DFT results

| Formula | Space group | Case | Functional | Average volume per atom [Å3/atom] |
|---|---|---|---|---|
| Sn4S3Se | Amm2 | external pressure of 1.5 GPa | r2SCAN+rVV10 | 23.7 |
| Pd-Ni-Sn compound Pd2NiSn | P4/nmm | - | PET-OMat-S (machine-learned potential) | 15.3 |
| Pd-Fe compound Pd3Fe7 | C2/m | AFM, alternating (010) planes | DFT (r2SCAN) | 13.2 |
| CoSb2-type iridium dinitride | - | under uniaxial strain of +1% in the [010] direction | DFT (PBEsol) | 9.2 |